- interstitial O near the a-HfO2/a-InGaZnO4 interface, depth 5.9 Å in a-InGaZnO4 from interface 2, coordination: 1 In + 1 O + 1 Zn (q = 0), 1 Ga + 1 In + 1 Zn (q = -2): HSE06 (remark: one site in one model; a metastable level; its depth differs with its charge; this method missed its lab check) transition level above valence band of amorphous InGaZnO4 (-1/-2) 1.40 eV, transition level below conduction band of amorphous InGaZnO4 (-1/-2) 1.22 eV, transition level above valence band of amorphous HfO2 (-1/-2) 0.85 eV, transition level below conduction band of amorphous HfO2 (-1/-2) 4.71 eV
- interstitial O near the a-Al2O3/a-InGaZnO4 interface, host a-Al2O3, depth from interface 2: 0.9 Å, bonded neighbors: 2 O at q = +2, 3 Al at q = -2: TASK (remark: one site in one model; a metastable level in HSE06; the glass itself may hold the carrier; the same calculation in HSE06 missed its lab check) transition level above valence band of amorphous InGaZnO4 (-1/-2) 0.96 eV
- missing O atom with S added, near the boundary of amorphous SiO2 on amorphous InGaZnO4, 0.8 Å from interface 1 on the amorphous InGaZnO4 side: TASK (remark: one site in one model; a metastable level in HSE06; the glass itself may hold the carrier; the passivant doesn't stay bonded at the defect; includes a wider rearrangement of the stack; an unsure charge correction; its depth differs with its charge; the same calculation in HSE06 missed its lab check) transition level above valence band of amorphous InGaZnO4 (+5/+4) 0.94 eV